First-principles data

Calculations on a Ti atom occupying a Si lattice site paired with Si on the C site (Ti_Si–Si_C) in 4H-SiC (4H polytype, charge -1, spin 1/2, on the quasi-cubic site of C and the quasi-cubic site of Si, about Cs symmetry, nucleus: Si with 4 C at 1.83 to 1.95 Å and 1 Ti at 2.64 Å, 2.64 Å from the atom with the most spin, mean of 2 alike) with r2SCAN on HSE06 geometries (remark: a mean over unlike nuclei or directions; rough, as it's sensitive to the k-mesh; the isotropic part lacks core polarization) yield a Si-29 contact hyperfine constant of -11.3 MHz and a ²⁹Si dipolar hyperfine coupling T (A∥ = a_iso + 2T) of -0.82 MHz.

Calculations on Si on the N site paired with Si on the N site (Si_N–Si_N) in beta-Si3N4 (P63/m) (charge -1, spin 1/2, on the N site with 3 Si at a mean 1.73 Å and the N site with 3 Si at a mean 1.73 Å, about C1 symmetry, nucleus: Si with 4 Si at 2.17 to 2.25 Å, part of the defect, 3.31 Å from the atom with the most spin) with PBEsol on HSE06 geometries (remark: this charge is never the stable one; the isotropic part lacks core polarization) yield a Si-29 contact hyperfine constant of 2.68 MHz and a ²⁹Si dipolar hyperfine coupling T (A∥ = a_iso + 2T) of -0.37 MHz.

With r2SCAN on HSE06 geometries, we obtain for N on the O site paired with a B atom occupying a Si lattice site (N_O–B_Si) in sinoite (Si2N2O) (charge -1, spin 1/2, about C1 symmetry, nucleus: Si with 1 O at 1.63 Å and 3 N at 1.70 to 1.75 Å, 3.93 Å from the atom with the most spin) (remark: the isotropic part lacks core polarization) a Si-29 contact hyperfine constant of -7.72 MHz and a ²⁹Si dipolar hyperfine coupling T (A∥ = a_iso + 2T) of -0.97 MHz.

Calculations on a vacancy of O in ZrSiO4 (I41/amd) (charge +1, spin 1/2, about Cs symmetry, nucleus: Si with 3 O at 1.61 Å, with the most spin) with HSE06 hybrid DFT (remark: this charge is never the stable one; the isotropic part lacks core polarization) yield a Si-29 contact hyperfine constant of -493 MHz and a ²⁹Si dipolar hyperfine coupling T (A∥ = a_iso + 2T) of -40.8 MHz.

Calculations on C on a lattice site paired with Bi on a lattice site (C_Si–Bi_Si) in Si (charge 0, spin 1/2, about C3v symmetry, nucleus: Si with 4 Si at 2.35 to 2.36 Å, 5.6 Å from the atom with the most spin, mean of 3 alike) with DD-PBE0 on HSE06 geometries (remark: the isotropic part lacks core polarization) yield a Si-29 contact hyperfine constant of -18.0 MHz and a ²⁹Si dipolar hyperfine coupling T (A∥ = a_iso + 2T) of -0.69 MHz.

Calculations on a Na interstitial paired with an Al atom occupying a Si lattice site (Na_i–Al_Si) in low quartz (SiO2) (charge -1, spin 1/2, about C1 symmetry, nucleus: Si with 4 O at 1.65 to 1.78 Å, with the most spin) with HSE06 hybrid DFT (remark: this charge is never the stable one; the isotropic part lacks core polarization) yield a Si-29 contact hyperfine constant of -1055 MHz and a ²⁹Si dipolar hyperfine coupling T (A∥ = a_iso + 2T) of -42.1 MHz.

Calculations on a Co interstitial (Co_i) in zinc-blende SiGe (an ordered alloy, charge +1, spin 1, about Td symmetry, nucleus: Si with 4 Ge at 2.40 Å, 4.61 Å from the atom with the most spin, mean of 12 alike) with DD-PBE0 on HSE06 geometries (remark: the isotropic part lacks core polarization) yield a Si-29 contact hyperfine constant of -3.80 MHz and a ²⁹Si dipolar hyperfine coupling T (A∥ = a_iso + 2T) of -0.76 MHz.

Calculations on an Y atom occupying a Hf lattice site (Y_Hf) in HfSiO4 (I41/amd) (charge 0, spin 1/2, about C1 symmetry, nucleus: Si with 4 O at 1.61 to 1.66 Å, 2.91 Å from the atom with the most spin) with r2SCAN on HSE06 geometries (remark: the defect's images may have set the spin's place; the isotropic part lacks core polarization) yield a Si-29 contact hyperfine constant of 13.6 MHz and a ²⁹Si dipolar hyperfine coupling T (A∥ = a_iso + 2T) of -0.50 MHz.

With DD-PBE0 on HSE06 geometries, we obtain for the O self-interstitial paired with a Si atom occupying a Hf lattice site (O_i–Si_Hf) in ferroelectric orthorhombic HfO2 (charge +1, spin 1/2, about C1 symmetry, nucleus: Si with 6 O at 1.72 to 1.89 Å, part of the defect, 1.81 Å from the atom with the most spin) (remark: the electron may be partly the host's own; the isotropic part lacks core polarization) a Si-29 contact hyperfine constant of 15.4 MHz and a ²⁹Si dipolar hyperfine coupling T (A∥ = a_iso + 2T) of -0.83 MHz.

Calculations on a Si atom occupying a B lattice site paired with a Si atom occupying a B lattice site (Si_B–Si_B) in hexagonal BN (at the measured lattice, charge +1, spin 1/2, about C1 symmetry, nucleus: Si with 3 N at 1.69 to 1.71 Å, part of the defect and with the most spin) with PBEsol on HSE06 geometries (remark: the isotropic part lacks core polarization) yield a Si-29 contact hyperfine constant of -822 MHz and a ²⁹Si dipolar hyperfine coupling T (A∥ = a_iso + 2T) of -57.0 MHz.

Calculations on a Si atom occupying an Al lattice site paired with a Si atom occupying an Al lattice site (Si_Al–Si_Al) in alpha-Al2O3 (charge -1, spin 1/2, about C3 symmetry, nucleus: Si with 3 O at 1.79 Å and 1 Si at 2.15 Å, part of the defect and with the most spin) with DD-PBE0 on HSE06 geometries (remark: this charge is never the stable one; the isotropic part lacks core polarization) yield a Si-29 contact hyperfine constant of -1354 MHz and a ²⁹Si dipolar hyperfine coupling T (A∥ = a_iso + 2T) of -58.3 MHz.